Simulation summary

Zn3PBr2Cl (space group Pm) by HSE06 => calculated minimum direct band gap 2.83 eV, calculated E_g (with SOC) 2.83 eV
C12H22CoN4O6 (space group P-1) by HSE06 => calculated minimum direct band gap 4.74 eV
Na3Sm2YS6 (space group C2/m) by HSE06 (remark: 4f levels left out) => calculated minimum direct band gap 3.49 eV
Sc2Ti2O7 (space group C2/m) by GW (G0W0 from r2SCAN) => calculated minimum direct band gap 6.08 eV, Z(VBM) 0.75, QP weight at the CBM 0.75